When CmFe₄P₁₂ in Im3̄ is calculated with DFT-HSE06, the computed band gap is 0.00 eV. We ran DFT-r2SCAN on PaPdPtZn in P4/nmm and found that its computed band gap is 0.00 eV. We ran DFT-HSE06 on Ga2Se2S in Cc and found that its computed band gap is 2.68 eV. When CaAlSiF in P4/nmm is calculated with DFT-HSE06, the computed band gap is 0.12 eV. When Cs₃U₃Se₂S₄ in C2/m is calculated with DFT-PBE, the computed band gap is 0.00 eV. We ran DFT-PBE on DyRh₃B₂ in P6/mmm (remark: 4f levels left out) and found that its computed band gap is 0.00 eV. We ran DD-RSH-CAM with spin-orbit coupling on Ba2SiP4 in I-42d and found that its computed band gap is 1.58 eV. We ran DFT-PBE on SrMn₂N₂ in P3̄m1 and found that its computed band gap is 0.00 eV. We ran DFT-HSE06 on CsPb2BrF4 in P-3m1 and found that its computed band gap is 4.30 eV. When YTeI in Pmmn is calculated with DFT-HSE06, the computed band gap is 2.10 eV. When HfTeSe in P3m1 is calculated with DFT-HSE06, the computed band gap is 0.41 eV. When CaZn₂P₂ in P3̄m1 is calculated with DD-RSH-CAM with spin-orbit coupling, the computed band gap is 1.58 eV. When Cs₂CuAuO₂ in Imm2 is calculated with HSE06+D3, the computed band gap is 2.36 eV. We ran DFT-HSE06 on Mg₂PoTe in I4̄2d and found that its computed band gap is 2.53 eV. We ran r2SCAN+rVV10 on BaSiF₆ in R3̄m and found that its computed band gap is 8.83 eV. We ran DFT-r2SCAN on MgCoZn in Imma and found that its computed band gap is 0.00 eV. When ZnGe₅As₂ in P2 is calculated with DFT-HSE06, the computed band gap is 0.54 eV. We ran an optimally tuned hybrid with spin-orbit coupling on glaserite-type K₃YV₂O₈ and found that its computed band gap is 5.99 eV. When CuCo6O7 in C2/m is calculated with r2SCAN+U, the computed band gap is 0.93 eV. We ran DFT-PBE on LiBaTaSe4 in I-4 and found that its computed band gap is 1.52 eV. We ran DD-r2SCANH with spin-orbit coupling on RbAlW₂O₈ in P3̄m1 and found that its computed band gap is 8.38 eV. We ran DD-r2SCANH with spin-orbit coupling on SrHgHf2O6 in R32 and found that its computed band gap is 3.81 eV. When Sr₂MnInO₅ in Ima2 is calculated with r2SCAN+U, the computed band gap is 1.58 eV. We ran DFT-HSE06 on Co₂As₃S₃ in R3 and found that its computed band gap is 1.14 eV.